First-principles data

| formula | space group | system | method | remark | result | expt. |
|---|---|---|---|---|---|---|
| ZnSnO₃ | P2/c | (001) biaxial strain, ε = -2% | PBE | - | average volume per atom 11.4 Å³/atom | - |
| In₄Ga₃As₃Sb₄ | Cm | at a pressure of 1.5 GPa | PET-OMat-S (machine-learned potential) | - | average volume per atom 29.7 Å³/atom | - |
| CsCaI₂Br | Pmmm | (001) biaxial strain, ε = +1% | PBEsol | - | lattice parameter a 4.515 angstrom; lattice constant b 5.603 angstrom; cell parameter along the c axis 8.193 angstrom; theoretical density 4.059 g/cm3; average nearest-neighbor distance ⟨dNN⟩ 3.190 angstrom; shortest Br–X distance (X in the first shell) 2.802 angstrom | CsCaI2Br (phase not stated): density 3.9 g/cm³ (single crystal, Eu-doped) |
| NaAg₃I₄ | P4̄3m | - | PBE | - | harmonic mean of the directional hole effective masses 0.541 m0 | - |
| Hg2Zn2S3Te | P3m1 | +6.75% shear strain between [1-100] and [0001] | r2SCAN | - | theoretical band gap 0.00 eV | - |
| RuNiSi2 | P21 | - | PBEsol | - | bulk modulus 232 GPa | - |
| FeNiN | P4/mmm | (001) biaxial strain, ε = +1.5% | PBEsol | - | average volume per atom 9.5 Å³/atom | - |
| cubic perovskite CsCdF₃ | Pm3̄m | - | GW (G₀W₀@PBE) | - | theoretical band gap 5.89 eV | - |
| MgZn4Te5 | R3m | - | r2SCAN+D3(BJ) | - | harmonic mean of the directional hole effective masses 0.279 m0 | - |
| SrCd₂Sb₂ | P3̄m1 | same cell size and shape as SrZn₂Sb₂ | PBEsol+D3(BJ) | - | theoretical band gap 0.43 eV | - |
| W4S5Se3 | Cm | Cm order with 40% unlike pairs | PBE+D3(BJ) | - | total energy minus that of the Cm configuration in which 50% of pairs are unlike 2.407 meV/atom | - |
| Al2CO | P-4m2 | - | PBE+D3(BJ) | - | E − E(R3m ordering) -169.1 meV/atom | - |
| CuAuSn | I4/mmm | (110) biaxial strain, ε = -4.5% | PBE | - | average DOS within approximately ±0.2 eV of the Fermi level 0.336 states/eV per atom; strain energy per atom 31.95 meV/atom; mean in-plane stress σ∥ (positive = tensile) -5.326 GPa | - |
| FeCoB₂ | Pmn2₁ | +1.5% strain applied along the [010] axis | PBEsol | - | longest Fe bond length in the first coordination shell 2.137 angstrom; average strain perpendicular to the loading direction -0.491 % | - |
| La₂AlRuO₆ | P4/mmm | - | PBEsol | doubtful: it includes the strain energy of another functional's geometry | formation enthalpy -2.91 eV atom⁻¹ | - |
| MgSiN₂ | P3m1 | same cell size and shape as MgGeN₂ | PBEsol | - | elastic stiffness constant C33 215.6 GPa; elastic stiffness constant C44 62.11 GPa | - |